Calculated properties

initially clean InP(110) after adsorption of 5.4 Br atoms per nm², removal of one surface atom as PBr3(g), 1.47 nm² cell by r2SCAN+rVV10 (remark: not checked against measurements; a rebuilt layer, which a real surface needn't reach; an upper bound) → energy of removal at the most favourable site found, using surface ligands where any are needed 4.51 eV
amorphous In-Ga-Zn-O (In:Ga:Zn = 5:1:3), Zn atom (bonded to 5 O; 2.83 Å from the defect) at interstitial H (charge -1; as a hydroxyl; nearest metals In at 2.5 Å, In at 2.5 Å, Zn at 2.5 Å, In at 2.6 Å and In at 2.7 Å) by HSE06 on r2SCAN geometries (remark: such values missed their lab check; a learned potential made the glass; it may ionize in a larger cell; metals trap two of the electrons, and in HSE06 such forms are almost never as stable as charge +1; includes a lasting rearrangement of the glass) → C_Q(⁶⁷Zn) 6.8 MHz
freestanding (112)-oriented tetragonal HfO₂ (P42/nmc) thin film with a thickness of 8 cation layers, indexed on a 3.6 × 3.6 × 5.2 Å cell, with 4 H2O taken up on each face per 36 Å² cell by r2SCAN+rVV10 (remark: this method missed its lab check; it may have no barrier to the lower form; only metastable) → surface energy per unit area (mean of both faces, relative to the crystal and free H2O at 0 K) -0.63 J/m^2
interstitial O near the interface of amorphous Al2O3 on amorphous InGa3Zn2O8, 2.2 Å into the amorphous InGa3Zn2O8 from interface 1, bonded to 1 Al + 1 In + 1 Zn at charge +2, bonded to 2 Al + 1 Ga + 1 Zn at charge -2 by HSE06 (remark: one site in one model; a metastable level; the defect moves or rebonds away from this site; not converged with the cell's size; this method missed its lab check) → trap energy ET − EV for the +2/+1 transition, with respect to the a-InGa₃Zn₂O₈ valence band 1.36 eV, CTL (+2/+1) depth below the a-InGa₃Zn₂O₈ CBM 1.50 eV, trap energy ET − EV for the +2/+1 transition, with respect to the a-Al₂O₃ valence band 1.11 eV, CTL (+2/+1) depth below the a-Al₂O₃ CBM 4.33 eV
(2×2) reconstruction of clean GaAs(111)B, reaction Sb(CH3)3(g) → Sb(CH3)2* + CH3* (dissociative adsorption) at two atoms of one trimer (bare As and bare As), 1.66 nm² cell by RPBE//r2SCAN+rVV10 (remark: r2SCAN+rVV10 missed its lab check on barriers; a lower path may exist) → activation energy from the adsorbed state 2.42 eV, transition state energy with respect to the isolated reactants 2.69 eV, overall kinetic barrier (largest cumulative energy climb between any state and a later one) 2.69 eV
tantalum disilicide (TaSi₂) [P6₂22, hexagonal], V_Si–B complex, B next to 7 Si and 5 Ta, including the vacancy's formation, B taken from B2H6 with release of H2, removed Si referred to the pure element by r2SCAN (remark: not checked against measurements) → energy of solution ΔE_sol (ZPE not included) 1.54 eV, zero-point-corrected energy of solution ΔE_sol 1.15 eV
hydroxyl-terminated wurtzite ZnO(0001) with bridging OH at a surface density of 5.6 nm⁻², surface Zn atom (bonded to 4 O, and to N of the adsorbate; 1.1 Å below the adsorbate-free surface's top heavy atom) beside the adsorbed product of the step O-H* + Sn(iPr)(NMe2)3 → O-Sn(iPr)(NMe2)2* + HNMe2, coverage 0.92 per nm² by r2SCAN on r2SCAN+rVV10 geometries (remark: the slab has an unscreened polarization field; the product may have lower forms) → atoms-in-molecules (AIM) charge on Zn in the ground state 1.28 e, Bader atomic charge q(Zn) in the core-hole final state, hole charge counted 1.84 e
a-SiOₓ (x = 1.5, Si₄₄O₆₆ model), reaction Si-O + H2 → Si-H + H-O of one molecule with one Si-O bond, at one 1.66 Å bond picked for a low transition state, with the attacked Si bonded to 2 O and 2 Si, and the leaving O to 2 Si at an angle of 147° to the bond by PBE0-D3(BJ) on r2SCAN+rVV10 geometries (remark: not checked against measurements; the glass is a bond-switching model) → energy of the pre-reaction complex relative to the gas-phase molecule and the bare glass -0.16 eV
freestanding (101)-oriented tetragonal Hf₀.₅Zr₀.₅O₂ (P42/nmc) thin film with a thickness of 6 cation layers, indexed on a 3.6 × 3.6 × 5.2 Å cell, Hf and Zr in alternate planes, bare, doped with 1 N for O and 1 F for O per 45 Å² cell, dopants in the outermost cation layer by r2SCAN+rVV10 (remark: not checked against measurements; the doped film is only metastable) → ΔE_sol for host + HF + NH₃ → N-doped host + H₂O 1.084 eV per N, vacuum-level offset of the doped film minus that of the undoped film (dopant-side face relative to the opposite face) -0.24 eV
gaseous MnCp(CO)(NCMe), name: (acetonitrile)(carbonyl)(cyclopentadienyl)manganese by ωB97M-V//ωB97X-D3(BJ) (remark: a ground state's spin is unsure) → quintet–triplet electronic energy gap (EQ − ET) 0.29 eV
Pca2₁ Hf₀.₅Zr₀.₅O₂ with 12.5% La on cation sites, compensated by vacancies on 3.12% of O sites, clamped to the polar phase's (111) plane at 0% biaxial strain, in its own lowest orientation, one quasi-random Hf14Zr14La4O62 cell by r2SCAN+rVV10 → La effective coordination number 7.2, mean bond length around La 2.432 Å, Hf effective coordination number 6.6, mean bond length around Hf 2.133 Å, Zr effective coordination number 6.2, mean bond length around Zr 2.132 Å
the reaction SiH3Cl* → SiH3* + Cl* on Si-terminated CoSi2(111) precovered with 0.7 iPr-dad per nm², 1.49 nm² cell, iPr-dad: 1,4-diisopropyl-1,4-diazabutadiene by RPBE//rev-vdW-DF2 (remark: the clean surface's cell may differ in width; it binds differently on the clean surface) → transition-state energy relative to that on the clean surface, both referenced to the gas phase 0.07 eV
rock-salt MgO with 2 Ti in place of Mg and 4 Li in place of Mg in a 16 f.u. cell, lowest arrangement found, stress-free, space group C2/m, pseudocubic axes a ≤ b ≤ c by PBEsol (remark: the same calculation in r2SCAN+rVV10 missed its lab check) → wavenumber of the soft transverse optical phonon polarised along a 245 cm-1, b-axis soft-mode frequency 245 cm-1, soft TO mode frequency for E ∥ c 189 cm-1, proportion of the ionic dielectric response along a arising from the soft phonon 0.14, ratio of the soft-mode dielectric strength to the ionic permittivity along b 0.14, relative contribution of the soft mode to the lattice dielectric constant along c 0.21
amorphous SiO₂ with an orthorhombic Hf₀.₅Zr₀.₅O₂(100) overlayer, Si atom (bonded to 4 O at 1.58 to 1.69 Å; 6.6 Å from the defect's centre; 0.9 Å into the amorphous SiO2 from the interface) at an O vacancy with added H (charge +3; 1.4 Å into the amorphous SiO2 from the interface) in a stack by HSE06 ΔSCF (remark: atoms' shifts narrowly missed their lab check; one small model of the interface; the alloy is an ordered stand-in; includes a wider rearrangement of the stack; atoms move off their sites; the passivant doesn't stay bonded at the defect; the frozen core made Si's shifts 12% too large in test molecules) → Si 2p chemical shift from the average binding energy in the bulk-like region of the amorphous SiO₂ in the absence of the defect 0.70 eV
reaction Ir(Me-amd)(CO)2* → Ir(Me-amd)(CO)* + CO* on Ir(111) precovered with 5.0 C2H5 per nm², 1.61 nm² cell, Me-amd: N,N'-dimethylacetamidinate by RPBE//rev-vdW-DF2 (remark: the reactant is unbound in this method, so this means little) → transition-state energy relative to the adsorbed reactant 0.44 eV
amorphous oxide of In and Zn in the atomic ratio 1:1, Zn atom (with a share of the trapped electrons; neighbours O at 1.93, 2.04 and 2.14 Å; nearest metal In at 2.77 Å; 3.76 Å from the defect) at interstitial H (charge -1; as a hydroxyl; nearest metals Zn at 2.5 Å, Zn at 2.7 Å, In at 2.8 Å, In at 2.8 Å and In at 3.0 Å) by r2SCAN ΔSCF (remark: not checked against measurements; a learned potential made the glass; it may ionize in a larger cell; metals trap two of the electrons, and in HSE06 such forms are almost never as stable as charge +1; without the cell's charged background, about 0.2 eV higher per unit of positive charge) → Zn 2p BE shift vs. mean Zn BE of the defect-free film 0.41 eV
O vacancy with added H and Cl near the interface of Si4O5N2 on Si(001), 0.3 Å into the amorphous Si4O5N2 from interface 1 by HSE06 (remark: one site in one model; its depth differs with its charge; not checked against measurements) → binding energy (positive if bound) w.r.t. free H and Cl atoms, total charge 0 before and after 5.13 eV, binding energy (positive if bound) relative to a free H atom and a free Cl atom (Fermi level at the VBM of Si) 5.13 eV, binding energy (positive if bound) relative to a free H atom and a free Cl atom (Fermi level at mid-gap of Si) 5.13 eV, binding energy (positive if bound) relative to a free H atom and a free Cl atom (Fermi level at the CBM of Si) 5.13 eV
Si nitride Si-N scission by HF (Si(NH₂)₂(OH)-NHSiH₃ cluster, aqueous phase), no further explicit waters, etchant at 1 mol/L, associative path by DLPNO-CCSD(T)/CBS//B3LYP-D4 plus ωB97M-V/SMD solvation (remark: this method missed its lab check) → free energy of the pre-reaction complex with respect to the isolated reactants at 25 °C -1.5 kJ mol⁻¹, ΔG‡(TS1) vs. separated reactants (Si–F formation, 25 °C) 21.3 kJ mol⁻¹, relative Gibbs energy of intermediate 1 (adduct, 25 °C, separated reactants = 0) -71.4 kJ mol⁻¹, Gibbs energy ΔG of transition state 2 (transfer of hydrogen) relative to the infinitely separated reactants at 25 °C 47.3 kJ mol⁻¹, relative free energy at 25 °C of the adduct formed as the second intermediate, with the sum of the isolated reactants set to zero -6.4 kJ mol⁻¹, free energy at 25 °C of the third activated complex (cleavage of the Si-N bond) with the separated reactants taken as zero 1.6 kJ mol⁻¹
the intermediate in the aqueous cleavage of the Si-Sb bond of SiH2(OH)-SbH2 (a cluster model of antimony-doped silicon) by OH⁻ with N(CH3)4⁺, 3 further explicit waters, etchant at 1 mol/L, its parts already together, direct path with no adduct; at this point: with the bond broken and a new group on the center by ωB97M-V/SMD//B3LYP-D4 → partial charge on the central Si from IAO population analysis 1.36 e, IAO partial charge of the leaving antimony atom -0.57 e
clean bixbyite Y₂O₃(111), ligand transfer O* + MoF6 → O-MoF5* + F*, which hands F to a top Y atom (originally bonded to 5 O), 1.94 nm² cell by rev-vdW-DF2//r2SCAN+rVV10 (remark: not checked against measurements) → reactant adsorption energy before reaction (negative means binding) -2.83 eV
BCl3 adsorbed on bare RuO2(110), coverage 0.85 per nm², intact by r2SCAN+rVV10 (remark: the slab's magnetism is unchecked; the slab's magnetism is probably much exaggerated; at best metastable, as a reacted form is lower in r2SCAN+rVV10) → surface deformation energy 0.98 eV, deformation energy of the adsorbate 2.01 eV, interaction energy (E_int) of the distorted fragments, adsorbate and surface -4.70 eV, non-local van der Waals contribution to the adsorption energy -0.52 eV, ΔZPVE upon adsorption 0.04 eV, maximum adsorbate vibrational wavenumber (harmonic approximation) 894 cm-1
short-circuited TiN(111)/Al₀.₆₇Sc₀.₃₃N(0001)/TiN(111) capacitor with a wurtzite film and Ti-terminated electrodes, 8 cation planes thick, ordered alloy with zigzag chains of the rarer cation, rock-salt TiN strained to fit the film, single domain, with Mg in place of all the outermost cations at its top interface, polarized away from the top interface by LDA on r2SCAN+rVV10 geometries (remark: not checked against measurements; the electrode is strained by up to 5.6%) → n-type Schottky barrier shift at the top interface with respect to the stoichiometric case 0.79 eV
reaction Ti(CH3CH(CH3)O)(NH3)* → Ti(CH3CH(CH3)OH)(NH2)* on N/Ti-terminated TiN(100) by optB88-vdW//rev-vdW-DF2 (remark: this method puts whole depositions too far uphill) → reaction energy with each species adsorbed separately 0.92 eV
hydroxylated (0001) surface of α-Al₂O₃ at a bridging OH coverage of 15.3 nm⁻², band of the symmetric C-H stretch of CH3 bonded to C (one mode per cell) at the reacting site after the step O-SiMe3* + ZnEt2 → O-ZnEt* + SiMe3Et (earlier: SiMe3(NMe2) binds at O-H and loses NMe2 as HNMe2), 1.4 nm² cell by PBEsol (remark: another conformer than in r2SCAN+rVV10; the product may have lower forms) → average length of the stretching bonds 1.106 Å
Ru(0001), with a full layer of H in fcc hollows, surface Ru atom (bonded to 2 H and 9 Ru, and to C of the adsorbate; 0.1 Å above the adsorbate-free surface's top heavy atom; one of 3 alike) beside intact adsorbed CF, coverage 0.99 per nm² by PBEsol ΔSCF on r2SCAN+rVV10 geometries (remark: its lab check passed, but had no case like this; at best metastable, as a reacted form is lower; a bond of the surface opens) → binding energy of the Ru 3d5/2 photoemission line (zero at the Fermi level, calibrated using one measured line) 279.78 eV, ΔBE(Ru 3d5/2) vs. the substrate peak -0.21 eV
the aqueous oxidation of the Si-Ge bond of Si(GeH3)3-GeH3 (a cluster model of SiGe) by H2O2 with HF, 3 further explicit waters, etchant at 1 mol/L, its parts already together, one-step oxidation by ωB97M-V/SMD//B3LYP-D4 (remark: this method missed its lab check; ωB97M-V's barriers for Ge and SiGe are far above those from measured etch rates) → gas-phase ΔEel part of the activation Gibbs energy at 25 °C 124.5 kJ mol⁻¹, continuum solvation contribution to ΔG‡ at 25 °C -27.5 kJ mol⁻¹, zero-point energy contribution to the Gibbs free energy of activation at 25 °C -4.0 kJ mol⁻¹, thermal enthalpy contribution to the Gibbs free energy of activation at 25 °C 0.8 kJ mol⁻¹, entropic contribution (−TΔS‡) to the Gibbs free energy of activation at 25 °C 54.3 kJ mol⁻¹
amorphous InGaZnO₄ with a surface OH density of 6.9 nm⁻², band of the bend of OH bonded to two Zn (mixed with the bend of OH bonded to Ga and In; the lower in wavenumber of 2 such; one mode per cell) at the reacting site before the step O-SiH2(NEt2)* + H2O → O-SiH2(OH)* + HNEt2 (earlier: SiH2(NEt2)2 binds at O-H and loses NEt2 as HNEt2), 1.2 nm² cell by rev-vdW-DF2 (remark: not checked against measurements; one small patch, and a learned potential made the glass) → IIR per cell (E ⊥ surface) 0.0 km/mol
diamond cubic Si [Fd-3m], C on Si's site next to S on Si's site, net spin 1 μB at charge +1 and 0 μB at charge 0 by r2SCAN + one-dimensional multiphonon theory with HSE06 coupling (remark: from an extrapolated curve; other routes probably dominate; such values missed their lab check badly, and real capture can be far faster) → direct nonradiative multiphonon hole capture cross section at T = 300 K, initial charge state 0 8.2e-15 cm²
formation of Ga(C₂H₄)(C₂H₅)₂ and HBr from Ga(C₂H₅)₃ and a free Br atom via gas-phase abstraction by PW6B95-D3(BJ)//ωB97X-D3(BJ) → reaction enthalpy ΔHr (298 K) 0.4 kJ mol⁻¹
HfO₂ (monoclinic, (001) orientation) on SiO₂ (amorphous), Si atom (bonded to 4 O at 1.62 to 1.67 Å; 5.1 Å from the defect's centre; 0.6 Å into the amorphous SiO2 from the interface) at interstitial H (charge +1; 0.6 Å into the amorphous SiO2 from the interface) in a stack by PBEsol ΔSCF on HSE06 geometries (remark: atoms' shifts narrowly missed their lab check; one small model of the interface; the frozen core made Si's shifts 12% too large in test molecules) → ΔBE (Si 2p, same atom, with defect minus without) 0.27 eV, Si 2p ΔBE, initial-state part (with defect minus without, same atom) 0.28 eV, final-state (screening) contribution to the Si 2p binding energy shift relative to the same atom in the defect-free structure -0.01 eV
breakdown of CH₃OH* into CH₃* and OH* on an Mo(110) surface carrying a preadsorbed Cl layer of 8.9 atoms per nm², 1.12 nm² cell by RPBE//rev-vdW-DF2 (remark: not checked against measurements; the layer rearranges into a higher form than its reference, and a lower one may exist) → reaction energy with each species adsorbed separately 0.84 eV
amorphous oxide of In and Zn in the atomic ratio 1:2, O atom (bonded to 2 In and 2 Zn; 4.00 Å from the defect) at interstitial H (charge -1; as a hydroxyl; nearest metals Zn at 2.3 Å, Zn at 2.5 Å, In at 2.6 Å, In at 2.6 Å and In at 2.8 Å) by r2SCAN (remark: not checked against measurements; a learned potential made the glass; it may ionize in a larger cell; metals trap two of the electrons, and in HSE06 such forms are almost never as stable as charge +1; includes a lasting rearrangement of the glass; without the cell's charged background, about 0.2 eV higher per unit of positive charge; with the core hole its sign may differ) → initial-state O 1s core-level shift (CLS) from the mean O binding energy in the defect-free film 0.11 eV, initial-state O 1s core-level binding energy shift relative to the same atom in the defect-free structure 0.27 eV